formula & symmetry & case & functional & remark & result \\
\hline
SiGe & P$\bar{4}$m2 & under uniaxial strain of +1% in the [100] direction & r²SCAN & - & strain energy 0.984 meV/atom; uniaxial stress (+ tensile, − compressive) 1.550 GPa \\
PN$_2$F$_5$ & P1 & at 1.5 GPa & r2SCAN+D3(BJ) & - & average volume per atom 13.8 Å^3/atom \\
Ba$_2$TiMnO$_6$ & Fm$\bar{3}$m & lattice parameters set to Ba$_2$ZrMnO$_6$ values & PET-OMat-S (machine-learned potential) & without LO-TO splitting & highest Γ-point phonon frequency 515 cm^-1 \\
SrCrF6 & R-3 & - & GGA-PBEsol & doubtful: it relaxed to a cell whose proportions differ from the given one's by over 8% & E$_f$ -3.04 eV/atom \\
Al$_3$BN$_2$P$_2$ & P$\bar{4}$m2 & - & r²SCAN & without LO-TO splitting & highest Γ-point phonon frequency 731 cm^-1 \\
Al$_2$SnSe & I$\bar{4}$2d & biaxial ε$_∥$ = +1%, (110) plane & vdW-DF2 & - & calculated min. direct gap 0.236 eV \\
Ba$_2$OsBiO$_6$ & R$\bar{3}$ & - & HISS & not the ground state & calculated band gap E$_g$ 2.80 eV \\
Cs$_2$Be$_2$BrCl$_5$ & Cm & - & r²SCAN & - & average high-frequency dielectric constant 2.551; directionally averaged long-wavelength refractive index 1.597 \\
Nb7Pt & I4/mmm & - & LDA & - & electronic density of states near the Fermi level (within about 0.2 eV) 0.819 states/eV per atom \\
PdCu & C2/m & - & r²SCAN & - & mean distance d$_{avg}$ of the 12 nearest atoms from the Cu site 2.655 angstrom \\
NiIr$_2$ & P$\bar{3}$m1 & lattice parameters set to RuIr$_2$ values & LDA (VWN) & - & magnetization M 0.09 μ_B/atom \\
Rh4NiAu & P4/mmm & - & HSE & - & E$_f$ 0.15 eV/atom \\
Ca$_2$Ag$_3$Sn & R$\bar{3}$m & - & HSE & - & calculated band gap E$_g$ 0.00 eV \\
half-Heusler LiAlGe & - & lattice parameters set to LiAlSi values & GGA-PBEsol & - & electronic density of states near the Fermi level (within about 0.2 eV) 0.034 states/eV per atom \\
Lu3AgO6 & P2/m & - & LDA & doubtful: it includes the strain energy of another functional's geometry & E$_f$ -2.95 eV/atom \\
HgPbCl$_6$ & R$\bar{3}$ & - & optB88-vdW & - & E$_f$ -0.81 eV/atom \\